Calculated properties

With LAK, we obtain for hexagonal Ag$_{4}$B$_{3}$C in P-6m2 (remark: doubtful: it includes the strain energy of another functional's geometry) a formation energy per atom of 0.53 eV/atom.